Simulation summary

compound  symmetry  system  theory  remark  calculated direct gap E_g,dir [eV]
BaMg2As2  P-3m1  same cell size and shape as BaMg2P2  r2SCAN  -  2.018
Tl2HfCl2Br4  C2/m  -  DD-r²SCANH  -  5.309
ScAl2B2N5  Imm2  -  HSE06  -  3.391
NaRhS2  R-3m  -  TM  -  1.170
AgCNS  R3m  -  DSH  -  5.294
BaClBr  Pnma  -  HSE06  -  6.220
Li3YP2  P-3m1  -  PBEsol  doubtful: the gap is so narrow that the bands may be crossed or inverted  1.047
β-tellurium(VI) oxide  -  uniaxial strain ε = +1% along [0001]  OFR2  -  1.411
Ga2AlP2N  Imm2  -  BEEF-vdW  -  0.876
Rb2ZnGeSe4  I-42m  -  TM  -  2.196
ordered PbCdS1.5Se0.5  R-3m  -  PBEsol  -  0.805
LiCa2AgI6  R3  -  r²SCAN+D4  -  3.739
rhombohedral tetraaluminium tricarbide  -  uniaxial strain ε = +3% along [11-20]  evGW0@r²SCAN  -  2.822
hexagonal BaBr2  P-62m  +3% uniaxial strain along [1-100]  PBEsol  -  3.598
KGaSnSeS3  P1  same cell size and shape as KGaGeSeS3  mBJ  -  3.102
ordered Ga0.75Al0.25As0.5Sb0.5  R3m  uniaxial strain ε = +1% along [1-100]  HSE06  -  0.185